First-principles data

| compound | space group | system | functional | remark | surface energy [J/m2] | observed |
|---|---|---|---|---|---|---|
| HfOS | P213 | (001) surface, 8.4 Å film | MACE-MPA-0+D3(BJ) (machine-learned potential) | - | 1.80 | - |
| scandium indium telluride (ScIn3Te4) | I-42m | (100)-oriented surface, 4.1 Å film | MACE-MPA-0 (machine-learned potential) | - | 0.10 | - |
| CsCl-type CoTi | - | (110)-oriented surface, 16.9 Å film | DFT (PBE) | doubtful | 1.83 | - |
| B1 niobium monocarbide | - | (001)-oriented surface, 6.7 Å film | DFT-LDA | doubtful: it includes the strain energy of another functional's geometry | 1.89 | NbC (Fm-3m): mean surface energy = 2.35 J/m² |
| Cd3S2Se | P-3m1 | (11-20)-oriented surface, 7.7 Å film | PET-OMAD-S (machine-learned potential) | - | 0.60 | - |
| CoAuAs2S2 | P21 | (100)-oriented surface, 17.6 Å film | DFT (PBEsol) | doubtful: it includes the strain energy of another functional's geometry | 0.81 | - |
| CdBe4S3Se2 | R3m | (11-20)-oriented surface, 7.2 Å film | DFT (r2SCAN) | - | 0.36 | - |
| Ti2HfCN2 | Immm | (010)-oriented surface, 4.4 Å film | DFT (r2SCAN) | - | 1.68 | - |
| GeO2 | I41/amd | (001) surface, 13.7 Å film | DFT (PBE) | - | 1.76 | - |
| PtPdGeSi | Pmn21 | (100) surface, 5.3 Å film | DFT (PBE) | doubtful: it includes the strain energy of another functional's geometry | 1.37 | - |
| hexagonal Rb3Sb | P63/mmc | (0001) surface, 16.7 Å film | PW91 | doubtful: it includes the strain energy of another functional's geometry | 0.22 | - |
| face-centered cubic gold | - | (111)-oriented surface, 7.1 Å film | EAM (force field) | - | 0.53 | Au (Fm-3m): mean surface energy = 1.41 J/m² (at melting point, in vacuum, zero creep) |
| ramsdellite manganese dioxide | - | (001)-oriented surface, 6.9 Å film | DFT (PBEsol) | not the ground state | 0.71 | - |
| HfZr2S6 | P-3m1 | (10-10) surface, 8.1 Å film | DFT (PBEsol) | - | 0.32 | - |
| InAlAsSb | R3m | (11-20) surface, 4.4 Å film | DFT (PBE) | - | 0.31 | - |
| silicon carbide | P63/mmc | (10-10)-oriented surface, 9.9 Å film | r2SCAN+rVV10 | doubtful: it includes the strain energy of another functional's geometry | 3.65 | SiC (hexagonal, P63mc): mean surface energy = 3 J/m² |
| Ga3SbAs2 | P3m1 | (11-20) surface, 6.3 Å film | PBE+D3(BJ) | doubtful: it includes the strain energy of another functional's geometry | 0.73 | - |
| tungsten chromium silicide (WCr2Si6) | C222 | (001)-oriented surface, 12.8 Å film | DFT (r2SCAN) | doubtful: it includes the strain energy of another functional's geometry | 1.97 | - |
| aluminum niobate | Cmmm | (100)-oriented surface, 9.5 Å film | DFT (PBE) | - | 2.19 | - |
| L12 TiPt3 | - | (111)-oriented surface, 9.0 Å film | DFT (PBEsol) | - | 2.03 | - |
| TiSiGe | P2/c | (001)-oriented surface, 6.0 Å film | DFT (r2SCAN) | - | 1.69 | - |
| calcium nickel silicide (CaNi2Si2) | I4/mmm | (100)-oriented surface, 6.0 Å film | DFT-LDA | - | 1.70 | - |
| wurtzite aluminum nitride | P63mc | (10-10)-oriented surface, 13.6 Å film | DFT (PBE) | - | 2.12 | - |
| PtNiGeSi | P21/m | (010)-oriented surface, 5.4 Å film | PET-OMat-S (machine-learned potential) | - | 1.29 | - |